{"compound": "(101) surface of α-cristobalite SiO2 with 4.9 Q³ silanols/nm²", "system": "band of the antisymmetric Si-O stretch of O bonded to two Si (one mode per cell) at the reacting site before the step O-SiMe3* + Sn(NMe2)4 → O-Sn(NMe2)3* + SiMe3(NMe2) (earlier: SiMe3(NMe2) binds at O-H and loses NMe2 as HNMe2), cell area 1.6 nm²", "method": "rev-vdW-DF2", "mean length of the bonds involved in the stretch [Å]": 1.640}
{"compound": "β-Si3N4(0001) (NH2: 6.0 nm⁻², NH: 6.0 nm⁻²)", "system": "band of the Si-C stretch of CH2 bonded to C and Si (2 modes per cell) at the reacting site after the step N-H* + Si(nPr)Cl3 → N-Si(nPr)Cl2* + HCl, cell area 1.5 nm²", "method": "DFT (PBEsol)", "remark": "the product may have lower forms", "mean length of the bonds involved in the stretch [Å]": 1.860}